When Mo3Ir (space group Pm-3n) (at 7.5 GPa) is calculated with PBEsol, the lowest optical phonon at the zone centre (negative if imaginary) is 93.22 cm⁻¹.
When rhombohedral MgZn₃Se₄ (space group R3m) (on the lattice of CdZn3Se4) is calculated with HSE06, the calculated smallest direct gap is 2.386 eV.
When tetragonal HfTaAu (space group P4/nmm) is calculated with r2SCAN, the resistivity from phonons at 300 K (in the basal plane) is 28.76 μΩ cm, the resistivity from phonons at 300 K (along c) is 60.42 μΩ cm, the electron-phonon coupling constant λ is 0.580 and the electrons' mean free path at 300 K is 4.036 nm.
When Hf2TaAlC4 (space group Pmmm) is calculated with LDA, the formation energy is -0.54 eV/atom.
When monoclinic IrAgCu₂ (space group P2/m) is calculated with LDA, the formation energy is 0.26 eV/atom.
We ran PBEsol on tetragonal TiVC (space group P4/nmm) and found that its lowest optical phonon at the zone centre (negative if imaginary) is 171.4 cm⁻¹.
When tetragonal CoRuPd₂Si₂ (space group P4̄m2) is calculated with HSE06, the calculated band gap is 0.00 eV.
When hexagonal ZrNbSiC (space group P6̄m2) is calculated with PET-MAD-S 1.6 (machine-learned potential), the elastic constant C44 is 145.7 GPa, the Poisson's ratio (Hill average) is 0.260, the longitudinal speed of sound in a polycrystal is 7.096 km/s, the transverse speed of sound in a polycrystal is 4.040 km/s and the elastic Debye temperature is 542.0 K.
We ran r²SCAN+D4 on AgInGa4TeS3Se4 (space group Cm) and found that its hole mass (harmonic mean over directions) is 0.842 m_e and its energy of mixing from AgInGa4S4Se4 and AgInGa4Te4Se4 in the P-42m structure is 0.819 meV/atom.
We ran r2SCAN on tetragonal Y₁₀CuAu (space group I4/mmm) (on the lattice of La10CuAu) and found that its lowest optical phonon at the zone centre (negative if imaginary) is 32.52 cm⁻¹.
We ran SOGGA on Sr3CaCl8 (space group I4/mmm) and found that its volume is 26.6 Å³/atom.
As measured, Pd2Si (hexagonal, large cell, P-62m) has a density of 9.46 g/cm³. We ran r2SCAN on tetragonal palladium silicide (space group P4/nmm) and found that its density is 9.137 g/cm³, its mean distance to the nearest neighbour is 2.355 Å, its lattice constant a is 3.755 Å, its lattice constant c is 6.212 Å and its shortest distance from Pd to another atom is 2.308 Å.